First-principles data

Within DFT-r2SCAN, Ba₄PdAu₂ (space group C2/m, monoclinic) is found to have a field gradient Vzz (Pd) of -2.16 ×10²¹ V/m², a field gradient's asymmetry (Pd) of 0.18, a quadrupole coupling size (Pd) of 34.5 MHz and a highest NQR line (Pd) of 10.3 MHz. Within DFT-r2SCAN, ScPtZn2 (space group Pmmn) is found to have a field gradient Vzz (Sc) of 3.08 ×10²¹ V/m², a field gradient's asymmetry (Sc) of 0.26, a quadrupole coupling size (Sc) of 16.4 MHz, a highest NQR line (Sc) of 3.49 MHz, a field gradient Vzz (Zn) of -2.43 ×10²¹ V/m² and a field gradient's asymmetry (Zn) of 0.55.